amorphous HfAl2O5 with one added W atom, net charge +4, Fermi energy at midgap, cell average over ground-state sites / r²SCAN+rVV10 on r²SCAN geometries (remark: not checked against measurements; a learned potential made the glass) / solution energy (against bulk W) 2.35 eV / solution energy (against a free W atom) -6.00 eV
MoP (space group P-6m2), B bound to the Mo vacancy, B coordination: 3 P + 3 Mo, vacancy E_f included, reference states: α-B (rhombohedral) and pure Mo / r²SCAN (remark: not checked against measurements) / solution energy (without zero-point energy) 3.95 eV
Ta2N (space group P-31m), germanium incorporated on the nitrogen sublattice (Ge(N)), most stable of the symmetry-inequivalent sites, chemical-potential limits from the pure elements or the onset of spontaneous vacancies, other compounds neglected / PBEsol on r²SCAN geometries (remark: not checked against measurements) / solution energy (Ta-rich, Ge from bulk Ge) 3.08 eV / solution energy (N-rich, Ge from bulk Ge) 6.26 eV
an extra Ge atom in amorphous Zr41Si11N48, relaxed from the largest voids, mean over sites / PBEsol on r²SCAN geometries (remark: not checked against measurements; a learned potential made the glass; an estimate, as the glass settled further at some sites) / solution energy (against bulk Ge) -0.01 eV
Mo3Si (space group Pm-3n), Cl trapped at a vacancy of Si, Cl next to 12 Mo, including the vacancy's formation, Cl taken from Cl2 gas, removed Si referred to the pure element / PBEsol on rescaled r²SCAN geometries (remark: not checked against measurements) / solution energy (without zero-point energy) 4.83 eV / solution energy (with zero-point energy from r2SCAN) 4.84 eV
AlTi2C (space group P63/mmc), hafnium incorporated on the aluminum sublattice (Hf(Al)) / r²SCAN (remark: not checked against measurements) / solution energy (against bulk Hf and bulk Al) 1.36 eV
Ta2AlC (space group P63/mmc), Cl trapped at a vacancy of C, Cl next to 6 Ta and 6 C, including the vacancy's formation, Cl taken from HCl with release of H2, removed C referred to the pure element / r²SCAN+rVV10 on rescaled r²SCAN geometries (remark: not checked against measurements; a site further from the vacancy may bind it more) / solution energy (without zero-point energy) 6.24 eV / solution energy (with zero-point energy from r2SCAN) 6.25 eV
WSi2 (space group I4/mmm), Cl bound to the Si vacancy, Cl with 5 W and 5 Si neighbors, including Si vacancy formation, chemical potentials from gaseous Cl2 for Cl and the pure element for Si / PBEsol on rescaled r²SCAN geometries (remark: not checked against measurements; vacancy energies converge slowly with the cell's size in this crystal) / solution energy (without zero-point energy) 3.73 eV / solution energy (with zero-point energy from r2SCAN) 3.76 eV
HfB2 (space group P6/mmm), interstitial O, most stable site, O next to 1 B, O taken from H2O with release of H2 / RPBE on rescaled r²SCAN geometries (remark: not checked against measurements) / solution energy (without zero-point energy) 4.65 eV / solution energy (with zero-point energy from r2SCAN) 4.49 eV
NbB2 (space group P6/mmm), H bound to the Nb vacancy, H coordinated by 1 B, vacancy formation energy included, H referenced to H2 gas and removed Nb to elemental Nb / PBEsol on rescaled r²SCAN geometries (remark: not checked against measurements; the real crystal is probably full of vacancies, unlike this ideal one) / solution energy (without zero-point energy) 2.85 eV / solution energy (with zero-point energy from r2SCAN) 2.92 eV
AuAl2 (space group Fm-3m), S trapped at a vacancy of Al, S next to 4 Au and 6 Al, including the vacancy's formation, S taken from S2 gas, removed Al referred to the pure element / PBEsol on rescaled r²SCAN geometries (remark: not checked against measurements) / solution energy (without zero-point energy) 0.72 eV / solution energy (with zero-point energy from r2SCAN) 0.73 eV
CoSi2 (space group Fm-3m), interstitial Sb / PBEsol on r²SCAN geometries (remark: not checked against measurements; a lower, disordered structure isn't counted; it pushes an atom of Co off its site) / solution energy (against bulk Sb) 3.52 eV
Al (space group Fm-3m), substitutional copper (Cu(Al)) / PBEsol on r²SCAN geometries (remark: not checked against measurements) / solution energy (against bulk Cu) -0.15 eV
amorphous SnO2, one He atom, at one cell's lowest site, centred 1.52 Å from the nearest atom of the undisturbed glass, closest contact He to O 2.33 Å / PBE0-D3(BJ) on r²SCAN+rVV10 geometries (remark: not checked against measurements; a learned potential made the glass; bonds of the glass change) / solution energy (from the free gas, negative if bound) 0.25 eV
Ni3Si (space group Pm-3m), S trapped at a vacancy of Si, S next to 12 Ni, including the vacancy's formation, S taken from H2S with release of H2, removed Si referred to the pure element / r²SCAN+rVV10 on rescaled r²SCAN geometries (remark: not checked against measurements) / solution energy (without zero-point energy) 2.52 eV / solution energy (with zero-point energy from r2SCAN) 2.40 eV
NbN (space group P-6m2), germanium interstitial (Ge(i)) / optB86b-vdW on r²SCAN geometries (remark: not checked against measurements; it pushes an atom of N off its site) / solution energy (against bulk Ge) 9.40 eV
extra tungsten atom in organosilicate glass (SiCOH) in which every Si bears one methyl group, net charge +2, Fermi energy at midgap, cell average over ground-state sites / r²SCAN+rVV10 on r²SCAN geometries (remark: not checked against measurements; the glass is a bond-switching model) / solution energy (against bulk W) 7.51 eV / solution energy (against a free W atom) -0.84 eV
cubic PtAl2 intermetallic (space group Fm-3m), bismuth atom occupying an aluminum lattice site / r²SCAN (remark: not checked against measurements) / solution energy (against bulk Bi and bulk Al) 2.00 eV
Al3Nb (space group I4/mmm), platinum incorporated on the aluminum sublattice (Pt(Al)), lowest-energy inequivalent site / r²SCAN (remark: not checked against measurements) / solution energy (against bulk Pt and bulk Al) -0.55 eV
amorphous Al3O3N with one added Ni atom, net charge +1, Fermi energy at midgap, cell average over ground-state sites / r²SCAN+rVV10 on r²SCAN geometries (remark: not checked against measurements; a learned potential made the glass; the glass settled further in some cells) / solution energy (against bulk Ni) 1.77 eV / solution energy (against a free Ni atom) -3.08 eV
ScAl (space group Pm-3m), In on Al's site / r²SCAN (remark: not checked against measurements) / solution energy (against bulk In and bulk Al) 0.11 eV
V2N (space group P-31m), iridium incorporated on the nitrogen sublattice (Ir(N)), lowest-energy inequivalent site / r²SCAN (remark: not checked against measurements) / solution energy (against bulk Ir and N2) 6.31 eV
AlV2C (space group P63/mmc), Cl bound to the C vacancy, Cl neighboring 6 V, incl. C vacancy formation, μ_Cl from HCl with H2 as product, μ_C from pure C / PBEsol on rescaled r²SCAN geometries (remark: not checked against measurements) / solution energy (without zero-point energy) 4.27 eV / solution energy (with zero-point energy from r2SCAN) 4.30 eV
Nb2N (space group P-31m), tin incorporated on the niobium sublattice (Sn(Nb)), Δμ_i ≤ 0 and vacancy E_f ≥ 0 as the only bounds on the rich limits, no limits from other compounds / r²SCAN (remark: not checked against measurements) / solution energy (Nb-rich, Sn from bulk Sn) 3.15 eV / solution energy (N-rich, Sn from bulk Sn) 1.57 eV